With RPBE//rev-vdW-DF2, we obtain for the reaction 1/2 [RuCl2(CO)3]2(g) → Ru(s) + Cl2(g) + 3 CO(g) (remark: this method missed its lab check, putting depositions too far uphill) an electronic contribution to the reaction energy of 4.45 eV, a ΔrG at 200 °C, pi = 1 bar for every gas of 1.81 eV, a ΔrG at 300 °C, pi = 1 bar for every gas of 1.31 eV and a ΔrG at 400 °C, pi = 1 bar for every gas of 0.82 eV.